First-principles data

When a surface Ni atom (bonded to 4 Si, and to As of the adsorbate; 0.1 Å above the adsorbate-free surface's top heavy atom) beside reacted AsH3 (split into AsH (on Ni and Si) and 2 × H (on Si)) on bare NiSi (010) substrate (Pnma axes, b < a, c) (adsorbed at an areal density of 0.89/nm²) is calculated with RPBE ΔSCF on r2SCAN+rVV10 geometries (remark: its lab check passed, but had no case like this; the thin slab distorts; the surface is metastable, as it has a lower form; other products may be lower), the ΔBE(Ni 2p3/2) vs. the substrate peak is -0.63 eV.